Calculated properties

Pt2Ta in I4/mmm, No. 139
functional: optB88-vdW
DOS within ~0.4 eV of E_F: 0.397 states/eV per atom

Hf5Se6Te4 in Cm, sheet, 2 layers
functional: rVV10
DOS within ~0.2 eV of E_F: 0.144 states/eV per atom

SnAuSb in F-43m, No. 216, neutral Au self-interstitial (Au_i), 24-atom cell
functional: r2SCAN
maximum change in position of a host atom: 0.092 Å

Y2CBr2 in R-3m, No. 166, 2D sheet, 2 layers
functional: LDA (VWN)
remark: doubtful
hole effective mass (harmonic mean over directions): 0.699 m0